Simulation summary

| Compound | Space group | System | Theory | Result |
|---|---|---|---|---|
| rhombohedral LiBrF<sub>6</sub> | R-3m | - | AM05 | lowest optical phonon frequency at Γ (imaginary shown as negative) -107.0 cm-1 |
| hexagonal Pd<sub>3</sub>InSn<sub>2</sub> | P-6m2 | - | SOGGA11 | lowest optical phonon frequency at Γ (imaginary shown as negative) -51.33 cm-1 |
| monoclinic ordered BiScSe<sub>2</sub>Te<sub>0.25</sub>S<sub>0.75</sub> | Pm | - | PET-MAD-S 1.6+D3(BJ) (machine-learned potential) | lowest optical phonon frequency at Γ (imaginary shown as negative) 17.18 cm-1 |
| monoclinic Cs<sub>6</sub>H<sub>2</sub>ClF<sub>3</sub> | Cm | - | SevenNet-0 (machine-learned potential) | lowest optical phonon frequency at Γ (imaginary shown as negative) 21.40 cm-1 |
| cubic V<sub>4</sub>N | Pm-3m | - | DFT-r2SCAN | lowest optical phonon frequency at Γ (imaginary shown as negative) 191.2 cm-1 |
| orthorhombic Ti<sub>2</sub>Ni<sub>7</sub> | Fmmm | - | PET-OMat-S (machine-learned potential) | lowest optical phonon frequency at Γ (imaginary shown as negative) -62.57 cm-1 |
| triclinic ordered Ca<sub>0.5</sub>Ba<sub>0.5</sub>PTe<sub>1.5</sub>Se<sub>1.5</sub> | P1 | - | PET-MAD-S 1.6+D3(BJ) (machine-learned potential) | lowest optical phonon frequency at Γ (imaginary shown as negative) 51.91 cm-1 |
| C4H10Cl2N6O4Zn | P21/c | at 2 GPa | DFT-r2SCAN | lowest optical phonon frequency at Γ (imaginary shown as negative) 44.90 cm-1; average high-frequency dielectric constant 2.825; zero-frequency electronic refractive index (directional average) 1.681 |